* [Hf(C2H2O3)(OH)4]²⁻ dianion in the aqueous phase, distorted octahedral, singlet, ligand bound by 1 alcohol O and 1 carboxyl O; ligand, in any protonation state: glycolate: B3LYP-D4/C-PCM with no outer waters highest harmonic frequency 3845 cm⁻¹